Simulation summary

We ran RPBE//rev-vdW-DF2 on the reaction Ir(CH2CHCHCH2)(Cp)* → Ir(cyclo[CCHCHCHCH])(CH2CHCHCH2)* + H* on Ir(111) (remark: this method puts whole depositions too far uphill) and found that its ΔE_rxn (species adsorbed separately) is -1.72 eV. When the reaction C=C + HF → C(F)-CH of one molecule with one C=C bond in a-C:H (36 at.% H, C96H54) (at one 1.34 Å bond picked as typical, with the attacked C bonded to 3 C, and the double bond's other C to 1 H and 2 C at angles of 118° and 118° to the bond) is calculated with r2SCAN+rVV10 (remark: this method missed its lab check on reaction energies; the glass is a bond-switching model), the net reaction energy E_rxn (reference: molecule in vacuum and empty glass matrix, negative values favorable) is -0.03 eV. We ran RPBE//rev-vdW-DF2 on SiCl3N(CH3)2* → N(CH3)2* + SiCl3* on the Si-terminated TiSi(210) surface (b < c < a) (remark: not checked against measurements) and found that its ΔE_rxn (species adsorbed separately) is -0.51 eV. We ran HSE06-D3(BJ)//r2SCAN+rVV10 on the reaction Ru(dmbd)(CO)3 → Ru(dmbd)(CO)2* + CO (Ru(dmbd)(CO)3 = tricarbonyl(2,3-dimethylbutadiene)ruthenium) on amorphous WO3 with 4.1 OH per nm² (a model of tungsten's native oxide) (1.46 nm² cell) (remark: not checked against measurements; one patch of a glass that a learned potential made) and found that its adsorbed-product state energy with respect to the isolated reactants is 0.68 eV, its overall energy change of reaction from isolated reactants to isolated products is 0.82 eV and its ΔE_des (gaseous product) is 0.14 eV. When the reaction Si-O + HCl → Si-Cl + H-O of one molecule with one Si-O bond in Si2N2O with an amorphous structure (one site picked for a low-lying TS, d(Si–O) = 1.63 Å, ∠Si–O–Si = 122°, attacked Si bound to 3 O + 1 N, leaving O to 2 Si) is calculated with PBE0-D3(BJ) on r2SCAN+rVV10 geometries (remark: the same calculation in r2SCAN+rVV10 missed its lab check on reaction energies; a learned potential made the glass; the attacked bond doesn't fully break), the net reaction energy E_rxn (reference: molecule in vacuum and empty glass matrix, negative values favorable) is -0.07 eV. When the reaction Ru(PhEt)(Et-chd·H)* + H2 → RuH(PhEt)(Et-chd·H)* + H* (with that H on an atom that held the fragment) on amorphous SiO2 surface with OH groups at a density of 4.1 nm⁻², following the adsorption step Ru(PhEt)(Et-chd) + O-H* → O-Ru(PhEt)(Et-chd·H)* (1.45 nm² of surface per supercell) is calculated with HSE06-D3(BJ)//r2SCAN+rVV10 (remark: not checked against measurements; a product has no bond to the surface, and might desorb; one patch of a glass that a learned potential made; other bonds change too; the precursor's own reaction is doubtful; the slab has a lower form), the adsorbed-product state energy with respect to the isolated reactants is -0.52 eV. When the reaction CCCH2CH(O)O* → CCCH2CHO* + O* on W(110) is calculated with rev-vdW-DF2 (remark: not checked against measurements), the ΔE_rxn (species adsorbed separately) is -0.81 eV. When the reaction [C4H9S]* + MoCl5 → Cl* + [C4H9S]MoCl4* at a full inhibitor layer of butanethiol (bound by BuSH → C4H9S* + ½ H2; 5.9 per nm²) on clean molybdenum (110) surface (1.54 nm² of surface per supercell) is calculated with r2SCAN+rVV10 (remark: not checked against measurements), the adsorbed-product state energy with respect to the isolated reactants is -0.98 eV and the overall energy change of reaction from isolated reactants to isolated products is 1.04 eV. When *Ta(C2H5)Br4 → *Ta(C2H4)Br4 + *H on Al3Ta(110) (Al-terminated) is calculated with r2SCAN+rVV10//rev-vdW-DF2 (remark: this method puts whole depositions too far uphill), the ΔE_rxn (species adsorbed separately) is 0.49 eV. When the reaction SiH2Cl* → SiH2* + Cl* (decomposition of an adsorbed fragment; the group's Cl moves to a surface Si atom that is three or more bonds from its site, and its Si atom bonds to a surface Si atom that is two bonds from its site) at the two atoms of one dimer (Si-SiH2Cl and Si-Cl) on otherwise clean Si(001) surface in its 2×1 reconstruction under +3.0% in-plane strain (slab model with a 2.51 nm² lateral cell) is calculated with r2SCAN+rVV10 (remark: not checked against measurements; a bare dimer is flat rather than buckled in some state; on this stretched face a flat dimer may be lower; the path was followed in a higher electronic state), the E_rxn is -0.79 eV. When dissociation of adsorbed CH3NCCH2 into adsorbed CH2CNCH2 and an adsorbed H atom on Si-terminated IrSi(011) (axes b < a < c) is calculated with RPBE//rev-vdW-DF2 (remark: not checked against measurements), the ΔE_rxn (species adsorbed separately) is 0.90 eV. We ran r2SCAN+rVV10 on the reaction Ge (second layer) + Si (top layer) → Ge (top layer) + Si (second layer) (direct exchange between the top two layers; the two bonded atoms swap places directly, with no adatom or vacancy to help) on hydrogen-covered silicon (001)-2×1 surface with its in-plane lattice parameter changed by +3.0% (slab model with a 2.51 nm² lateral cell) (remark: not checked against measurements) and found that its E_rxn is 0.13 eV.